Simulation summary

tetragonal Ti<sub>2</sub>Hf<sub>2</sub>O (space group P4/mmm), +2% uniaxial deformation along [110]; hybrid DFT (HSE06); density of states within about 0.2 eV of the Fermi level 0.495 states/eV per atom; energy relative to the unstrained cell 4.570 meV/atom; uniaxial stress, positive in tension 4.691 GPa